[vdW-DF3-opt2] Ti3Nb2Ru5 in P-1, Hf substituting for Nb, 1 in 6 (remark: doubtful: it includes the strain energy of another functional's geometry): ΔE_sub = -1.1 eV
[r2SCAN-L] Mg2Pd5P2 in P4/mmm, Au substituting for Pd (14-fold site), 1 in 20 (remark: doubtful: it includes the strain energy of another functional's geometry): ΔE_sub = 0.3 eV
[DFT (r2SCAN)] stannite-type Cu2ZnGeTe4, Ni replacing Ge, 1 out of 4 (remark: doubtful): ΔE_sub = 0.5 eV
[DFT (r2SCAN)] CaAl4 in I4/mmm, La substituting for Ca, 1 in 9: ΔE_sub = -0.8 eV
[DFT (LDA)] hexagonal KSrSb in P6_3/mmc, Cs replacing K, 1 out of 16: ΔE_sub = 0.2 eV
[DFT (r2SCAN)] orthorhombic RbKPtTe2 in Imm2, Cs replacing Rb, 1 out of 8: ΔE_sub = 0.0 eV
[DFT (r2SCAN)] tetragonal Ta4Mo5 in I4/mmm, Zr replacing Ta, 1 out of 12: ΔE_sub = 0.7 eV
[PET-MAD-S 1.6 (machine-learned potential)] Y4InS2 in P21/m, Ge substituting for In, 1 in 4: ΔE_sub = -0.6 eV
[rev-vdW-DF2] rhombohedral Te2Se in R3m, Bi replacing Se, 1 out of 16 (remark: doubtful: it includes the strain energy of another functional's geometry): ΔE_sub = 0.6 eV
[LAK] orthorhombic MgHg2S3 in Imm2, In replacing Hg, 1 out of 10 (remark: doubtful: it includes the strain energy of another functional's geometry): ΔE_sub = -1.2 eV
[MS1] Ti3MoRuCo in P4mm, Nb substituting for Mo, 1 in 4 (remark: doubtful: it includes the strain energy of another functional's geometry): ΔE_sub = 0.5 eV
[DFT (r2SCAN)] orthorhombic Pt3Ni3Ge2Si4 in Pmm2, As replacing Si (site 3 of 4), 1 out of 16 (remark: doubtful: it includes the strain energy of another functional's geometry): ΔE_sub = 0.8 eV
[optB88-vdW] Ge3Si in C2, As substituting for Si (next to 3 Ge and 1 Si), 1 in 6 (remark: doubtful: it includes the strain energy of another functional's geometry): ΔE_sub = 0.2 eV
[DFT (PBEsol)] tetragonal CuMn2S4 in I4_1/amd, Zn replacing Mn, 1 out of 8: ΔE_sub = 1.0 eV
[HSE06+D3(BJ)] trigonal Zr3Se2Te4 in P-3m1, Sn replacing Zr (next to 6 Te), 1 out of 12: ΔE_sub = 3.5 eV
[DFT (PBEsol)] monoclinic MgZn6S3Te4 in Cm, P replacing Te (site 3 of 4), 1 out of 12 (remark: doubtful): ΔE_sub = 0.9 eV
[SevenNet-l3i5 (machine-learned potential)] tetragonal TiCu3Zn4 in P4/mmm, Ag replacing Cu (site 2 of 3), 1 out of 12 (remark: doubtful: it relaxed to a cell whose proportions differ from the given one's by over 8%): ΔE_sub = 0.2 eV
[r2SCAN+SOC] monoclinic ordered Cd0.5Zn0.5Se0.25Te0.75 in C2, S replacing Te (site 1 of 2), 1 out of 12 (remark: doubtful: it includes the strain energy of another functional's geometry): ΔE_sub = -0.4 eV
[hybrid DFT (HSE06)] tetragonal ScZrS in P4/nmm, Sb replacing Sc, 1 out of 8: ΔE_sub = 1.3 eV
[PET-OMAD-S (machine-learned potential)] trigonal ordered Ga0.25Al0.75Sb in P3m1, Si replacing Ga, 1 out of 4: ΔE_sub = 0.8 eV
[SevenNet-0 (machine-learned potential)] tetragonal TaRh2Zn in I4/mmm, Pt replacing Rh, 1 out of 16: ΔE_sub = -0.1 eV
[WC] triclinic Au5Ag2In6Sb2 in P1, Pb replacing In (site 4 of 6), 1 out of 12 (remark: doubtful: it includes the strain energy of another functional's geometry): ΔE_sub = 0.4 eV
[DFT (LDA)] trigonal CoAuCuSn3 in P-3m1, Pd replacing Cu, 1 out of 6 (remark: doubtful: it includes the strain energy of another functional's geometry): ΔE_sub = -0.9 eV
[DFT (PBEsol)] cryolite-type sodium hexafluoroscandate, Ti replacing Sc, 1 out of 4: ΔE_sub = 2.6 eV